First-principles data

At the r²SCAN+rVV10 level, a free-standing 8-cation-layer (10-10) slab of hexagonal P-3m1 La2O3 (3.9 x 3.9 x 6.1 Å reference cell for hkl, uncovered surfaces) (remark: not checked against measurements) shows an interlayer spacing between cation layers 7 and 8 (numbered from the surface with the higher vacuum level) of 3.347 angstrom.